compound; space group; system; method; calculated band gap [eV]
ordered Ta0.5Nb0.5Pd3; P-6m2, no. 187; +1% (11-20) biaxial strain; DFT-PBEsol; 0.00